Simulation summary

amorphous gallium-zinc oxide (1:5 Ga:Zn), O atom (neighbours Ga at 1.81 Å (which has 3 O), Zn at 1.93 Å (4 O), Zn at 1.98 Å (4 O); 2.87 Å from the defect) at an O vacancy holding one H (charge +1; as H on metal; the missing O was bonded to 1 Ga and 3 Zn; nearest metals Zn at 1.9 Å, Ga at 2.0 Å, Zn at 2.0 Å, Zn at 2.4 Å and Zn at 3.1 Å)
functional: r2SCAN
remark: not checked against measurements; a learned potential made the glass; without the cell's charged background, about 0.2 eV higher per unit of positive charge; with the core hole its sign may differ
initial-state O 1s core-level shift (CLS) from the mean O binding energy in the defect-free film: -0.64 eV
initial-state contribution to the O 1s binding energy shift, referenced to the same atom with no defect present: -1.24 eV